Simulation summary

Calculations on Cd2Hg4Se5S in Cm with AM05 yield an energy of mixing from CdHg2S3 and CdHg2Se3 in the Cmc21 structure of -0.127 meV/atom.
Calculations on Cd$_2$Hg$_4$S$_3$Se$_3$ in #1 with AM05 yield an energy of mixing from CdHg2S3 and CdHg2Se3 in the Cmc21 structure of -0.267 meV/atom.